Simulation summary

PET-OMAD-S (machine-learned potential) predicts that Co₄HfSi₄Zr in C2/m (-0.75% biaxial strain in the (100) plane) has a volume of 12.9 Å3/atom.
r²SCAN gives fcc Mo (remark: doubtful: it includes the strain energy of another functional's geometry) a structural energy difference ΔE relative to the bcc phase of 474.5 meV per atom.
HSE03 gives As₄Ga₃In in P3m1 a computed lowest direct bandgap of 0.558 eV. In the lab, In0.25Ga0.75As (alloy, F-43m) shows a band gap of 1.18 eV (film, strained on GaAs, optical measurement).
optB88-vdW gives HfO₄Zr in I4₁/a (remark: doubtful) a harmonic mean of the directional hole effective masses of 1.530 m_0.